Computed values

At the r2SCAN meta-GGA level, the Ag-Al compound Ag<sub>3</sub>Al<sub>5</sub> (#12) shows a mean Bader basin volume (Ag) of 20.6 Å³ and a mean Bader basin volume (Al) of 13.9 Å³. According to r2SCAN meta-GGA, the La-Ni-Sn compound La<sub>3</sub>Ni<sub>2</sub>Sn<sub>3</sub> (#63) has an electrons per atom (filled shells, Sn 5s) of 1.4, a band centre from the Fermi level (filled shells, Sn 5s) of -7.31 eV, an electrons per atom (filled shells, Sn 5p) of 2.9 and a band centre from the Fermi level (filled shells, Sn 5p) of -2.10 eV. According to r2SCAN+rVV10, KLiSnCl6 (P-31c) has a distance to the next valence band of 0.00 eV. According to r2SCAN meta-GGA, Mg3NiIr2 (Cmmm) has a field gradient Vzz (Ni) of 1.17 ×10²¹ V/m², a field gradient's asymmetry (Ni) of 0.42, a quadrupole coupling size (Ni) of 4.58 MHz and a highest NQR line (Ni) of 2.35 MHz.